According to r2SCAN meta-GGA, tetragonal TiMo$_2$Sn in I4/mmm has a net magnetization of 0.00 μ_B/atom. At the r2SCAN+rVV10 level, monoclinic BeCN$_2$ in Cc shows a net magnetization of 0.00 μ_B/atom. At the r2SCAN+rVV10 level, triclinic Ca$_3$Ru(CN)$_4$ in P1 shows a net magnetization of 0.00 μ_B/atom. According to r2SCAN meta-GGA, tetragonal LiMoAlSi in I$\bar{4}$m2 has a net magnetization of 0.00 μ_B/atom. At the r2SCAN+rVV10 level, monoclinic ZrTe$_2$I$_2$ in C2/m shows a net magnetization of 0.00 μ_B/atom. According to DFT (PBE), cubic Hg$_3$PbBi$_4$ in Im$\bar{3}$m has a net magnetization of 0.00 μ_B/atom. At the r2SCAN meta-GGA level, WNiSi in P3m1 (remark: the magnetic order is undecided) shows a net magnetization of 0.13 μ_B/atom. At the r2SCAN meta-GGA level, tetragonal Zr$_3$Nb$_4$Zn in P4/mmm shows a net magnetization of 0.00 μ_B/atom. According to r2SCAN meta-GGA, orthorhombic SrTmTl$_5$Pb in Immm (remark: 4f moments left out) has a net magnetization of 0.00 μ_B/atom. At the DFT (PBE) level, trigonal LiRhPd$_2$Bi$_2$ in P3m1 shows a net magnetization of 0.00 μ_B/atom. According to r2SCAN+rVV10, tetragonal K$_4$Sr$_2$As$_2$O in I4/mmm has a net magnetization of 0.00 μ_B/atom. According to DFT (PBEsol), cubic LiMgZnAl in F$\bar{4}$3m has a net magnetization of 0.00 μ_B/atom.